Calculated properties

Calculations on a shorted capacitor of polar (Pca21) Hf0.5Zr0.5O2 (001) between W(110) electrodes (8 cation planes thick, ordered alloy, bcc W strained to fit the film, single domain, polarization counted from cubic fluorite, with Si in place of all the outermost cations at its top interface, polarized away from the top interface) with TASK on r2SCAN+rVV10 geometries (remark: not checked against measurements; an interface reacted) yield a top-interface CBO shift from the stoichiometric-interface value of 0.08 eV.
Calculations on a shorted capacitor of polar (Pca21) Hf0.5Zr0.5O2 (001) between Mo(110) electrodes (8 cation planes thick, ordered alloy, bcc Mo strained to fit the film, abrupt single-domain model, polarization counted from cubic fluorite, with Ta in place of all the outermost cations and 1/2 O added for each outermost cation at its top interface, polarized toward the top interface) with r2SCAN+rVV10 (remark: not checked against measurements) yield a top-interface CBO shift from the stoichiometric-interface value of -0.17 eV.
Calculations on a zero-bias MIM junction of FE Hf₀.₅Zr₀.₅O₂(111) (Pca2_1) with Ru(0001) on both sides (6 cation layers, ordered alloy, hcp Ru strained to match the film, abrupt interfaces, single domain, P referenced to cubic fluorite, 1/2 extra N per outermost cation at the top interface, P pointing away from that interface) with PBEsol on r2SCAN+rVV10 geometries (remark: not checked against measurements) yield a top-interface CBO shift from the stoichiometric-interface value of 0.27 eV.
Calculations on a short-circuited SrRuO₃/BaTiO₃/SrRuO₃ (001) capacitor with a tetragonal P4mm film and SrO-terminated electrodes (17 cation planes thick, ending in TiO2, cubic perovskite SrRuO3 strained to fit the film, abrupt single-domain model, with Hf in place of all the outermost cations at its top interface, polarized away from the top interface) with PBEsol on r2SCAN+rVV10 geometries (remark: not checked against measurements; a band edge may be pinned at the Fermi level) yield a top-interface CBO shift from the stoichiometric-interface value of -0.10 eV.
With PBEsol on r2SCAN+rVV10 geometries, we obtain for a polar tetragonal (P4mm) PbTiO₃(001) slab between the (001) faces of two short-circuited platinum electrodes (17 cation planes thick, ending in PbO, fcc Pt strained to fit the film, single domain, with Ba in place of all the outermost cations at its top interface, polarized toward the top interface) (remark: not checked against measurements; carriers spilled into the film in r2SCAN+rVV10, so barriers and fields reflect a pinned band edge, not the interface) a top-interface CBO shift from the stoichiometric-interface value of -0.86 eV.
Calculations on a short-circuited SrRuO₃/PbTiO₃/SrRuO₃ (001) capacitor with a tetragonal P4mm film and SrO-terminated electrodes (17 cation planes thick, ending in TiO2, cubic perovskite SrRuO3 strained to fit the film, abrupt single-domain model, with Hf in place of all the outermost cations at its top interface, polarized away from the top interface) with RPBE on r2SCAN+rVV10 geometries (remark: not checked against measurements; sensitive to spin; carriers spilled into the film in r2SCAN+rVV10, so barriers and fields reflect a pinned band edge, not the interface; sensitive to spin in the reference capacitor; carriers spilled into the film in r2SCAN+rVV10, so barriers and fields reflect a pinned band edge, not the interface in the reference capacitor) yield a top-interface CBO shift from the stoichiometric-interface value of -0.37 eV.
With RPBE on r2SCAN+rVV10 geometries, we obtain for a ferroelectric Pca2_1 Hf₀.₅Zr₀.₅O₂(001) film sandwiched between Ti-terminated TiN(111) electrodes under short-circuit conditions (8 cation planes thick, ordered alloy, rock-salt TiN strained to fit the film, abrupt single-domain model, polarization counted from cubic fluorite, with 1 O added for each outermost cation at its top interface, polarized away from the top interface) (remark: not checked against measurements; the film became distorted at an interface; the reference film became distorted at an interface) a top-interface CBO shift from the stoichiometric-interface value of 0.57 eV.
With LDA on r2SCAN+rVV10 geometries, we obtain for the TiN/Al₀.₆₇Sc₀.₃₃N/TiN stack in short circuit ((0001)-oriented wurtzite film, Ti-terminated (111) electrodes) (8 cation planes thick, ordered alloy with zigzag chains of the rarer cation, rock-salt TiN strained to fit the film, single domain, with 1/3 N added for each outermost cation at its top interface, polarized away from the top interface) (remark: not checked against measurements; the electrode is strained by up to 5.6%; an interface reacted; carriers spilled into the film in r2SCAN+rVV10, so barriers and fields reflect a pinned band edge, not the interface) a top-interface CBO shift from the stoichiometric-interface value of -0.97 eV.
Calculations on a parallel-plate capacitor of wurtzite-type Al₀.₆₇Sc₀.₃₃N(0001) with both Al(111) plates grounded (8 cation planes thick, ordered alloy with zigzag chains of the rarer cation, fcc Al strained to fit the film, abrupt single-domain model, with 1/3 O added for each outermost cation at its top interface, polarized toward the top interface) with r2SCAN+rVV10 (remark: not checked against measurements; an electrode reconstructed; an electrode reconstructed in the reference capacitor) yield a top-interface CBO shift from the stoichiometric-interface value of -0.36 eV.